Crystal & System & Functional & Remark & Layer-9-to-top-layer segregation energy, negative values favour segregation [eV] & Segregation energy from the ninth to the second atomic layer, negative if favourable [eV] & ΔE(9→3) between dimer rows, negative when favorable [eV] & E$_{seg}$(9→3), site below a dimer row, negative = favourable [eV] & ΔE(9→4) between dimer rows, negative when favorable [eV] & Segregation energy from the ninth to the fourth atomic layer (under a dimer row), negative if favourable [eV] \\
\hline
Br-covered Si(001)-2×1 & neutral Sn atom on Si's site, 2.36 nm² cell & ωB97M-V//r2SCAN+rVV10 & r2SCAN+rVV10 missed its lab check & -0.17 & -0.09 & -0.22 & 0.08 & -0.19 & 0.15 \\
clean Ge(001)-2x1 with its in-plane lattice constant changed by −3.0% & neutral Ga atom on Ge's site, surface cell area 1.20 nm² & HSE06-D3(BJ)//r2SCAN+rVV10 & r2SCAN+rVV10 missed its lab check & -0.43 & 0.00 & -0.14 & -0.03 & -0.07 & 0.04 \\